DFT results

Calculations on the band of the Hf-Cl stretch of Cl bonded to Hf (one mode per cell) at the reacting site after the step O-HfCl3* + H2O → O-HfCl2(OH)* + HCl (earlier: HfCl4 binds at O-H and loses Cl as HCl) on (101)-oriented alpha-cristobalite SiO₂ with 4.9 Q3 Si-OH surface sites per nm² (1.6 nm² cell) with rev-vdW-DF2 (remark: such values missed their lab check in r2SCAN+rVV10; the product may have lower forms; less sure, as it couples to atoms that were held) yield an ω_harm of 363 cm-1.
With RPBE//rev-vdW-DF2, we obtain for CH adsorbed on Ni/Si-terminated NiSi(111) (remark: the same calculation in rev-vdW-DF2 missed its lab check) a formation energy relative to CH₄(g) and H₂(g) of 1.30 eV.
With PBEsol ΔSCF on r2SCAN+rVV10 geometries, we obtain for a C atom (in C8H20HfN2; bonded to 3 H and C; one of 4 alike) of the adsorbed product of the step O-H* + O-Hf(NEt2)3* → (O)2Hf(NEt2)2* + HNEt2 (earlier: Hf(NEt2)4 binds at O-H and loses NEt2 as HNEt2) on hydroxylated monoclinic HfO2(-111), with 2.3 terminal OH and 2.3 bridging OH per nm² (coverage 0.76 per nm²) (remark: its lab check passed, but had no case like this; the product may have lower forms) a C 1s core-electron binding energy (CEBE) from the adsorbate-free substrate's vacuum level on a scale anchored to one measured line of 289.80 eV.
Calculations on niobium diffusion via vacancies in Mo (space group Im-3m) (on Mo's site, paired with a vacancy of Mo) with RPBE on r2SCAN geometries (remark: not checked against measurements) yield an activation energy for migration in three dimensions of 1.21 eV, a highest saddle-point energy for solute jumps, relative to the most stable solute–vacancy pair of 1.04 eV and a vacancy–solute binding energy, positive for attraction of -0.02 eV.
Calculations on the reaction [S]* + HfCl4 → Cl* + [S]HfCl3* at a full inhibitor layer of benzenethiol (bound by PhSH → C6H5* + S* + ½ H2; 1.9 per nm²) on bare Ru(0001) slab (1.57 nm² cell) with r2SCAN+rVV10 (remark: not checked against measurements; an unconfirmed saddle) yield an apparent activation energy relative to the separated reactants of -0.23 eV and an activation barrier relative to the adsorbed state of 0.55 eV.
With r2SCAN-D4//ωB97X-D3(BJ), we obtain for gaseous NiMe (name: methylnickel) (remark: not checked against measurements; a ground state's spin is unsure) an electron affinity E(optimized neutral) − E(optimized anion) of 0.59 eV and a first VDE of the corresponding monoanion of 0.65 eV.
With r2SCAN, we obtain for an O atom (bonded to 1 In and 2 Ga; 3.31 Å from the defect) at an O vacancy (charge 0; the missing O was bonded to 2 In and 1 Ga; nearest metals In at 1.5 Å, Ga at 1.9 Å, Zn at 3.0 Å, In at 3.1 Å and Ga at 3.4 Å) in low-density a-InGaZnO₄ model with ρ = 4.75 g·cm⁻³ (remark: not checked against measurements; a learned potential made the glass; includes a lasting rearrangement of the glass; with the core hole its sign may differ) an initial-state O 1s core-level binding energy shift relative to the O average in the defect-free film of -0.28 eV and an initial-state contribution to the O 1s binding energy shift, referenced to the same atom with no defect present of -0.43 eV.
Calculations on a Zn atom (bonded to 5 O; 3.76 Å from the defect) at interstitial H (charge -1; as H on metal; nearest metals Ga at 1.6 Å, Zn at 2.4 Å, Ga at 3.0 Å, Ga at 3.2 Å and Zn at 3.3 Å) in amorphous Ga-Zn-O with Ga:Zn = 1:1 with HSE06 on r2SCAN geometries (remark: such values missed their lab check; a learned potential made the glass; usually not the lowest form at this charge) yield a ⁶⁷Zn quadrupole coupling constant (C_Q) of 25.5 MHz.
Calculations on the reaction Rh(C2H4)2(Cp)* → Rh(C2H4)(Cp)* + C2H4* on Rh(111) precovered with 5.1 H per nm² (1.57 nm² cell) with r2SCAN+rVV10//rev-vdW-DF2 (remark: the same calculation in rev-vdW-DF2 missed its lab check on clean surfaces' barriers; a lower path, on which other bonds change too, may exist; only an estimate, as no saddle converged; the slab's lower magnetic state isn't used) yield a forward activation barrier from the adsorbed reactant of 1.33 eV and a ΔEa,app (covered − clean), with gas-phase reference states of -0.22 eV.
With CCSD(T)//PBE0-D3(BJ), we obtain for the gas-phase reaction SiF3N(CH3)2 → CH3NCH2 + SiHF3 (remark: the same calculation in ωB97M-V missed its lab check on main-group barriers) a single-step activation enthalpy at 298 K of 335.4 kJ mol⁻¹.
With rev-vdW-DF2//r2SCAN+rVV10, we obtain for XeF₂ adsorbed on a bare anatase TiO₂(101) slab (coverage 0.86 per nm², reacted: split into Xe (unbound) and 2 × F (on Ti), 2 Xe-F bonds opened) (remark: not checked against measurements; other products may be lower) a reactive adsorption energy relative to the gas-phase molecule (negative = exothermic) of -1.57 eV.
With RPBE ΔSCF on r2SCAN+rVV10 geometries, we obtain for a Cl atom (bonded to Al and 2 Ni of the surface) of reacted SiMeCl3 (split into CH3Cl2Si (on Ni) and Cl (on Al and Ni)) on bare, unpassivated (110) NiAl (coverage 1.08 per nm²) (remark: not checked against measurements; other products may be lower) a core-level Cl 2p3/2 binding-energy shift (relative to Cl bonded to Si in gaseous SiMeCl3, after adding the adsorbate-free surface's work function) of -2.64 eV.